Crystal; Symmetry; System; Method; Result
Cs(NH3)OH; P21/c; (011) surface, ending in H (out of NH2O) over NHO (out of NH2O) and CsH; r²SCAN+rVV10; "energy of occupied surface states above the valence band maximum 1.02 eV; offset of the empty surface band minimum below the bulk CBM 1.21 eV; directionally averaged tensile surface stress 0.1 N/m"
GdCuO2; R-3m; (01-15) surface, ending in half a plane of GdO2 over Cu; DFT (r2SCAN); "energy of occupied surface states above the valence band maximum 0.57 eV; offset of the empty surface band minimum below the bulk CBM 0.89 eV; directionally averaged tensile surface stress 1.1 N/m"
La2O2(CN2); P-3m1, #164; (10-10) facet, a half-occupied layer of CN2 termination above LaO; DFT (r2SCAN); "energy of occupied surface states above the valence band maximum 0.68 eV; offset of the empty surface band minimum below the bulk CBM 0.34 eV; directionally averaged tensile surface stress 0.0 N/m"
Li3PS4; Pmn21; (010) surface, ending in Li2S2 over PS; DFT (r2SCAN); "energy of occupied surface states above the valence band maximum 0.14 eV; directionally averaged tensile surface stress 0.1 N/m"